DFT results

LiVF₅ (No. 15) | r2SCAN+U (remark: the magnetic order is undecided) | largest atomic moment: 0.77 μB | magnetisation: 0.14 T | lead of parallel spins over the best other order: 0.0 meV per magnetic atom
lithium niobite (LiNbO₂) | DD-r2SCANH with spin-orbit coupling | theoretical band gap: 2.46 eV
GdU₂O₆ (No. 44) | r2SCAN+U | theoretical least direct gap: 0.84 eV
Rb₂TiSiO₅ (No. 12) | r2SCAN | density: 3.10 g/cm³ | energy above competing phases: 42 meV/atom | cohesive energy: 5.56 eV/atom
Sc₂Zr₅O₁₃ (No. 1) | PBE | volume: 11.7 Å³ per atom
Ba₂Ti₂Ta₃O₉ (No. 123) | r2SCAN (remark: the magnetic order is undecided) | largest atomic moment: 0.09 μB | magnetisation: 0.02 T | size of the spin polarisation at Fermi level: 8 % | lead of parallel spins over the best other order: 0.0 meV per magnetic atom
TlF (No. 194) | HSE06 | theoretical least direct gap: 3.92 eV
LiTi₂Cl₆ (No. 146) | r2SCAN+U+rVV10 (remark: the magnetic order is undecided) | largest atomic moment: 1.27 μB | magnetisation: 0.00 T | lead of parallel spins over the best other order: -0.5 meV per magnetic atom
EuIn (No. 221) | r2SCAN | volume: 30.6 Å³ per atom
KLi₂BO₃ (No. 62) | r2SCAN | theoretical band gap: 4.92 eV
NaAg(CO₃)₂ (No. 139) | r2SCAN | energy of formation: -1.15 eV per atom
LaBi2 (Pnnm) | r2SCAN+rVV10 | net moment: 0.00 μB per atom